PBE predicts that hexagonal LaCl3 (#176) has a volume of 27.4 Å³ per atom.
LAK gives the (10-10) surface of alpha-quartz SiO2 (P3221) (11.4 Å film) (remark: doubtful: it includes the strain energy of another functional's geometry) a surface energy of 2.74 J/m². In the lab, it shows a surface energy of 1.03 J/m² (quartz, (10-10) face).
SevenNet-l3i5 (machine-learned potential) predicts that a Si substitutional on Ga (Si_Ga) in cubic FeGa (#221) (sublattice concentration 1/16) has a substitution energy of -0.53 eV.
r²SCAN gives the (0 1 0) monoclinic In2GaAlP4 surface (#8) (4.0 Å thick) a surface energy of 0.65 J/m².
r²SCAN predicts that a Cl substitutional on S (Cl_S) in trigonal WMoSTe3 (#156) (at a (0001) biaxial strain of +2.4% (ordered structure's axes), site fraction 1/4) has a largest spin moment on one atom of 0.549 μB.
HSE06 gives B1 HoS a computed band gap of 0.00 eV.
LDA predicts that zinc-blende GaP (F-43m) has an energy of formation of -0.43 eV per atom. In experiments on it, the formation enthalpy is -24.4 kcal/mol (sphalerite, 298 K, dissociation pressure).
PBE gives a neutral Hf vacancy (site 2 of 2) in Hf3SnO8 (Immm) (24-atom cell) a largest spin moment on one atom of 0.807 μB.
WC predicts that the (1 0 0) orthorhombic Ga2AlAsSb2 surface (#44) (4.3 Å thick) (remark: doubtful: it includes the strain energy of another functional's geometry) has a surface energy of 0.54 J/m².
PBE predicts that the (1 1 0) tetragonal ordered W0.5Mo0.5N surface (#107) (4.0 Å thick) has a density of states within about 0.2 eV of the Fermi level of 0.440 states/eV per atom.
HSE06 gives a neutral O vacancy (V_O) (next to 4 Zn) in tetragonal ordered Mg0.2Zn0.8O (#82) (40 atoms per supercell) a computed widest gap near the Fermi level of 2.908 eV and a computed gap between filled and empty levels of 2.908 eV. Experimentally, Mg0.2Zn0.8O (alloy, wurtzite, P63mc) has an optical gap of 3.75 eV (film, 300 K, nominal composition, Mg fraction 0.1725 by EDX, Tauc plot of absorption).
PBE gives the (0 1 0) monoclinic ordered Hf0.5Zr0.5Si surface (#11) (7.6 Å thick) a density of states within about 0.2 eV of the Fermi level of 0.479 states/eV per atom.
PBEsol gives a Nb substitutional on Ti (Nb_Ti) in orthorhombic ordered Zr0.5Ti0.5O2 (#51) (25% Nb doping) (remark: doubtful) a net spin moment of the cell of 0.000 μB and a largest spin moment on one atom of 0.000 μB.
r²SCAN+D3(BJ) gives a slab cut parallel to the (110) plane of InSb (thickness: approx. 9 Å) an electron affinity of 3.84 eV.
PBE predicts that neutral interstitial F (F_i) in orthorhombic ordered Ge0.5Si0.5O2 (#20) (24 atoms per supercell) has a net spin moment of the cell of 1 μB and a largest spin moment on one atom of 0.205 μB.
PBE gives the (10-10) surface of HfTiN2 (P-3m1) (5.3 Å film) (remark: doubtful: it includes the strain energy of another functional's geometry) a surface energy of 1.53 J/m².
PBE+D3(BJ) predicts that a neutral Hf vacancy (V_Hf) (site 3 of 3) in trigonal Hf3Ti2Se6Te4 (#156) (45-atom supercell, referenced to the pure elements) has a defect formation energy of 4.37 eV.
SevenNet-0 (machine-learned potential) predicts that orthorhombic MgCdSn2O6 (#26) has a volume of 12.1 Å³ per atom.
PBEsol predicts that cubic KRbAgAlF6 (#216) has a density of 4.150 g/cm³, a mean distance to the nearest neighbour of 2.111 Å, a lattice constant a of 8.424 Å, a mean distance from Rb to its 12 nearest neighbours of 2.992 Å and a mean distance from K to its 12 nearest neighbours of 2.992 Å.
PBEsol predicts that the (0 1 0) orthorhombic Ta3B4 surface (#71) (4.9 Å thick) has a work function of 4.61 eV.
PET-OMat-S (machine-learned potential) gives the (1 0 0) D022 VPt3 surface (#139) (3.8 Å thick) a surface energy of 2.05 J/m².
PET-OMat-S (machine-learned potential) predicts that cubic ordered GaSb0.75P0.25 (#215) has a volume of 27.6 Å³ per atom.
LDA gives the (1 0 0) tetragonal Si3CGe2 surface (#119) (7.2 Å thick) a work function of 4.87 eV.
PBEsol gives a (110) film of AlSb (about 8 Å thick, with Bi for the outermost Sb) a density of states within about 0.2 eV of the Fermi level of 0.353 states/eV per atom.